Simulation summary

Zn4SeSTe2 (space group P3m1), 2 + 2 superlattice / PET-OMat-S (machine-learned potential) / ΔHf: -0.56 eV atom⁻¹
SrCaNCl (space group R3m) / r²SCAN+rVV10 / ΔHf: -1.81 eV atom⁻¹
antiperovskite lithium oxybromide / DFT-PBEsol / ΔHf: -1.78 eV atom⁻¹
CoNiSi2Ge2 (space group P4/mmm), 2 + 2 superlattice / DFT-PBEsol / ΔHf: -0.38 eV atom⁻¹
Cu4PtNiCo2 (space group #99), 2/2 superlattice / PET-OMat-S (machine-learned potential) / ΔHf: 0.03 eV atom⁻¹
BAlSbAs (space group Pm), 1 + 1 superlattice / PET-OMat-S (machine-learned potential) / ΔHf: 0.18 eV atom⁻¹
CoWTa2 (space group #225) / DFT (LDA) (remark: doubtful: it includes the strain energy of another functional's geometry) / ΔHf: -0.04 eV atom⁻¹
TiNbTaCN2 (space group #1), 2/2 superlattice / DFT-PBEsol / ΔHf: -0.99 eV atom⁻¹
ordered Hf0.5Ti0.5SeTe0.5S0.5 (space group #156), 2/2 superlattice / DFT (LDA) (remark: doubtful: it includes the strain energy of another functional's geometry) / ΔHf: -1.18 eV atom⁻¹
In2NAs (space group P3m1) / DFT (LDA) / ΔHf: -0.04 eV atom⁻¹
ordered Zn0.25Cd0.25Hg0.5S (space group #6), 2/2 superlattice / PW91 / ΔHf: -0.54 eV atom⁻¹
GeC3 (space group P-4m2) / PBEsol+D3 / ΔHf: 0.83 eV atom⁻¹
ScInB2O6 (space group R32), 2 + 2 superlattice / DFT-PBEsol / ΔHf: -2.62 eV atom⁻¹
HfGeSi2O8 (space group #25), 2/2 superlattice / DFT-PBEsol / ΔHf: -2.63 eV atom⁻¹
AuLiB2C2 (space group #164) / r²SCAN+rVV10 / ΔHf: 0.00 eV atom⁻¹
ordered Mg0.25Cd0.25Zn0.5S (space group #156), 2/2 superlattice / MACE-MPA-0 (machine-learned potential) / ΔHf: -0.90 eV atom⁻¹